Computed values

SiH(CH<sub>3</sub>)<sub>3</sub>* → SiH(CH<sub>3</sub>)<sub>2</sub>* + CH<sub>3</sub>* on Mo(110) precovered with 10.7 O atoms/nm² (slab cell with a surface area of 1.12 nm²) was studied in rev-vdW-DF2 (remark: this method missed its lab check on clean surfaces' barriers; the layer has a lower arrangement that the search missed; a lower path, on which other bonds change too, may exist; the clean surface's value is doubtful; further bonds break past the saddle), where its transition-state destabilisation relative to the clean surface, both energies referenced to the gas (positive = less stable) equals 0.36 eV.